Simulation summary

Q: What does r2SCAN give for vanadium incorporated on the gallium sublattice in Ga2S2Te (space group I4_1md) (1 in 12)?
A: The total magnetic moment per cell is 2 Bohr magnetons and the highest spin moment of any atom is 1.806 Bohr magnetons.

Q: What does HSE06 give for Ca2MgO3 (space group P-3m1)?
A: The calculated widest band gap in the vicinity of the Fermi level is 5.738 eV and the calculated highest occupied to lowest unoccupied eigenvalue gap is 5.738 eV.